We ran DFT-HSE06 on magnesium on the zirconium site paired with carbon on the oxygen site in monoclinic O2Zr (minimum-energy configuration at every charge state) (remark: the supercell may bias an open shell's anisotropy; its two charges lie on unlike sites or axes; not checked against measurements) and found that its CTL (+2/0) referenced to the valence band edge, cell volume changed hydrostatically by -1.5% is 3.602 eV, its CTL (+2/0) referenced to the valence band edge, cell volume changed hydrostatically by +1.5% is 3.615 eV, its (+2/0) charge transition level above the VBM at -2% biaxial strain in the (001) plane is 3.636 eV, its (+2/0) charge transition level above the VBM at +2% biaxial strain in the (001) plane is 3.622 eV, its Fermi level above EV at which the stable charge state changes between +2 and 0, at -1% strain under uniaxial stress along [100] is 3.628 eV and its Fermi level above EV at which the stable charge state changes between +2 and 0, at +1% strain under uniaxial stress along [100] is 3.568 eV.
We ran DFT-r2SCAN on the (100) surface of Ge in Fd-3m (19.9 Å slab, relaxed in the 1×1 cell, cut between atomic planes 1.42 Å apart, for the Ge atom 1.19 Å below the outermost atom) and found that its outward relaxation relative to the bulk-terminated position is 0.06 Å, its lateral displacement relative to the bulk-terminated position is 0.00 Å, its q_Bader is -0.16 e and its minimum Ge-Ge distance is 2.464 Å.
We ran DFT-HSE06 on magnesium on the aluminum site paired with hafnium on the aluminum site in θ-Al2O3 (minimum-energy configuration at every charge state) (remark: not checked against measurements) and found that its lowest eigenvalue of the elastic dipole tensor in charge state 0 (positive for lattice expansion) is 17.8 eV, its intermediate principal elastic dipole component, charge 0 (sign convention: positive = expansive) is 21.1 eV and its highest principal component of the elastic dipole tensor, P_max (charge state 0, positive for expansion of the host) is 22.1 eV.
When a SrTiO3-based perovskite alloy with 6 Ca on the Sr sublattice and 6 Zr on the Ti sublattice per 8 formula units (one stress-free quasi-random supercell, space group: P1, pseudocubic axes: a ≤ b ≤ c, single domain, temperature: 0 K, strain: fixed) is calculated with DFT (LDA) (remark: not checked against measurements; the perovskite cell's tilts and polarity may come from its cation order; the cell is polar, so this may be a frozen ferroelectric's response; omits the quantum motion that keeps real SrTiO3 non-polar), the a-axis relative permittivity between −1 and +1 MV/cm is 71.4, the field-induced polarization along a at 1 MV/cm (stiffer sense) is 5.38 μC/cm², the stored energy density ∫E dP from 0 to 1 MV/cm along a, in the stiffer sense is 2.53 J/cm³, the polarization change ΔP along a under 1 MV/cm applied in the dielectrically softer sense is 7.09 μC/cm² and the stored energy density at 1 MV/cm along a (softer field polarity) is 3.57 J/cm³.
We ran PW6B95-D3(BJ)//ωB97X-D3(BJ) on the insertion reaction HfF4 + SiF2 → Hf(SiF3)F3 in the gas phase (remark: the same calculation in ωB97M-V missed its lab check on transition metals' reaction enthalpies; a species has a lower isomer) and found that its 298 K reaction enthalpy is -56.9 kJ mol⁻¹.
We ran HSE06 (relaxed in HSE06) on V_O in a-Ga-Sn-Zn-O (Ga:Sn:Zn = 1:2:4) (averaged across sites) (remark: a learned potential made the glass; not checked against measurements; the RPA puts such levels lower in energy; some of its traps are shallow in r2SCAN, and may ionise in a larger cell) and found that its (0/2+) charge transition level below the CBM is 0.02 eV, its thermodynamic transition level ε(+2/0) measured downwards from the CBM, after any downhill hop in each charge state is 0.01 eV and its Ec − Et(+2/0), both charges kept at one site is 0.24 eV.
We ran r2SCAN+rVV10 on zb Zn0.67Mg0.33O with 2.08% anion substitution by Se (fully relaxed, single Zn32Mg16O47Se SQS) and found that its unit-cell volume per cation site is 23.75 Å³.
We ran r2SCAN on r2SCAN+rVV10 geometries on a C atom (bonded to 2 C and O) of intact adsorbed phenol on Si(100)-p(2×2) (clean, buckled dimers) (surface concentration Γ = 0.85 nm⁻²) and found that its C Bader charge (ground state) is 0.54 e.
We ran harmonic transition-state theory on r2SCAN+rVV10//rev-vdW-DF2 on the reaction Mo(C6H6)2* → Mo(C6H6)* + C6H6* on Si-terminated tetragonal MoSi2(112) precovered with 19.4 Mo per nm² (1.65 nm² cell) (remark: the same calculation in rev-vdW-DF2 missed its lab check on clean surfaces' barriers; the barrier may be far too high, as the path may not begin at the reactant's lowest pose; the surface itself rearranges; only an estimate, as no saddle converged; may be too fast, as any rise to the separated fragments isn't counted) and found that its common logarithm of the reaction probability per molecule striking the surface from the gas at 300 °C is 0.0.
We ran r2SCAN+rVV10 on NH2 adsorbed on AlN(0001), with three F for every four top Al atoms (coverage 1.00 per nm², intact) (remark: the slab has an unscreened polarization field; a bond of the surface opens) and found that its surface distortion energy is 0.70 eV, its energy cost of distorting the adsorbate from its free geometry to its adsorbed geometry is 0.09 eV, its interaction term of the adsorption energy, with adsorbate and surface in their deformed geometries is -3.15 eV, its nonlocal vdW term of the adsorption energy is -0.10 eV, its change in zero-point energy upon adsorption is 0.15 eV and its highest harmonic vibrational frequency of the adsorbate is 3498 1/cm.
When HfO2 (polar orthorhombic Pca2₁) doped with Lu on 6.25% of the cation sublattice and charge-balanced by vacancies on 1.56% of O sites ((111)-oriented film at 0% epitaxial strain, biaxial, one Hf30Lu2O63 special quasirandom structure, uniform switching through the Pbcm phase, oxygen ions passing through the cation planes) is calculated with DFT-r2SCAN (remark: not checked against measurements), the activation barrier for ferroelectric switching is 181.1 meV per formula unit, the total energy change on polarization reversal with the dopant configuration frozen is 2.6 meV per formula unit and the Ps along c (ΔP/2) is 68.3 μC/cm².
We ran r2SCAN ΔSCF on r2SCAN+rVV10 geometries on a C atom (bonded to 3 C and Ru) of intact adsorbed (2,4-dimethylpentadienyl)(ethylcyclopentadienyl)ruthenium on clean W(110) surface (surface concentration Γ = 0.88 nm⁻²) (remark: not checked against measurements; partly dissociated, with a bond stretched by over 18%; a charge-transfer final state, so the main line may lie higher) and found that its core-level C 1s binding-energy shift (relative to C bonded to 3 C and Ru in gaseous Ru(EtCp)(dmpd), 1.42, 1.43, 1.50 and 2.23 Å from its heavy neighbours, after adding the adsorbate-free surface's work function) is -0.36 eV and its final-state (screening) part of the C 1s shift (relative to C bonded to 3 C and Ru in gaseous Ru(EtCp)(dmpd), 1.42, 1.43, 1.50 and 2.23 Å from its heavy neighbours, after adding the adsorbate-free surface's work function) is -2.20 eV.
We ran ωB97M-V/C-PCM//B3LYP-D4 on the splitting of the silicon model compound SiH(SiH3)F-SiH3 at the Si-Si bond by the OH⁻ anion in water (microsolvated by 3 extra waters, 1 mol/L etchant, associative route) (remark: this method missed its lab check) and found that its ΔG(separated reactants → TS1) for Si-O formation with 2 H transfers at 25 °C is 29.7 kJ mol⁻¹.
We ran HSE06-D3(BJ)//r2SCAN+rVV10 on the reaction Si* + WF6(g) → [1 W in Si's place, with 2 F adsorbed]* + SiF4(g) at a top Si atom (originally bonded to 4 O) on amorphous SiO2 with 1.4 free OH per nm² (1.45 nm² cell) (remark: not checked against measurements; a state may be metastable; another Si also takes a fifth neighbour, which the equation doesn't show; one patch of a glass that a learned potential made; the site is in a strained three-membered ring; the surface is metastable, as it has a lower form) and found that its reaction energy for the conversion step is -2.30 eV.
We ran rev-vdW-DF2//r2SCAN+rVV10 on the reaction Cl* → Cl(g) (desorption of a radical) at a surface As atom on otherwise pristine InAs(001)-(2×4)β2 (a neighbouring As bears nothing, the dimer is a top one, 2.96 nm² cell) (remark: not checked against measurements) and found that its energy cost of desorption is 2.12 eV.
We ran r2SCAN+rVV10 on rev-vdW-DF2 geometries on an ordered monolayer of the thiol C6H5F9S (R-SH → RS* + ½ H2, R = 1H,1H,2H,2H-perfluorohexyl) on bare Au(111) (2.29 molecules per nm², 1 per cell) (remark: this kind of calculation missed its lab check; without the metal adatoms that real thiolates bind; such changes were mostly too negative; without the herringbone reconstruction) and found that its work function difference (coated minus uncoated) is -0.19 eV.